a hexagonal As1 P1 Sc2(10-10) slab [P6_3/mmc] was studied in DFT-r2SCAN, where its specific surface energy equals 1.06 J/m2. Within DFT-PBEsol, a stannite Ag2CdGeSe4(001) slab is found to have a specific surface energy of 0.22 J/m2. Within DFT-r2SCAN, a hexagonal Al1 C1 W2(0001) slab [P6_3/mmc] is found to have a specific surface energy of 1.93 J/m2. a tetragonal Ba1 In1 Pb1 Pd1 Rh1(201) slab [P4/nmm] was studied in DFT-r2SCAN, where its specific surface energy equals 0.81 J/m2. a tetragonal Au3 Ga4 K1(102) slab [P4/mmm] was studied in DFT-r2SCAN, where its specific surface energy equals 0.57 J/m2. a monoclinic C10 Hf5 Nb3 Sc2(201) slab [P2_1/m] was studied in DFT-r2SCAN, where its specific surface energy equals 2.19 J/m2. Within r2SCAN+rVV10, a monoclinic Cd1 Mg2 Te3(33-1) slab [Cc] is found to have a specific surface energy of 0.44 J/m2. The (10-1) surface of Hf2MoC3 [C2/m] was studied in DFT-r2SCAN, where its specific surface energy equals 1.57 J/m2.